formula	case	functional	remark	mean cation Bader charge q_Bader in cation plane 7 [e]	mean cation Bader charge q_Bader in cation plane 8 [e]
TiN/o-Hf₀.₅Zr₀.₅O₂/TiN stack in short circuit ((001)-oriented Pca2_1 film, Ti-terminated (111) electrodes)	8 cation planes thick, ordered alloy, rock-salt TiN strained to fit the film, abrupt single-domain model, polarization counted from cubic fluorite, with W in place of the metal of the electrode's first plane at its top interface, polarized away from the top interface, planes counted from the interface that the polarization points away from	r²SCAN+rVV10	not checked against measurements; the film became distorted at an interface	2.54	1.97